According to GGA-PBEsol, ordered Hg0.5Zn0.5S (space group No. 156) (-0.5% biaxial strain in the (10-10) plane) has an E_strain of 0.430 meV per atom and a mean in-plane normal stress in the tension-positive convention of -0.519 GPa.